First-principles data

formula & case & functional & remark & occupied KS level of H measured from the conduction-band minimum, q = -1 [eV] \\
\hline
H_i in a-In-Ga-O (In:Ga = 3:1) & averaged over 17 sites, each with 2 In neighbours & hybrid DFT (HSE06) & a learned potential made the glass; probably too shallow; leaves out levels buried in the valence band; some of its traps are shallow in r2SCAN, and may ionise in a larger cell & -1.71 \\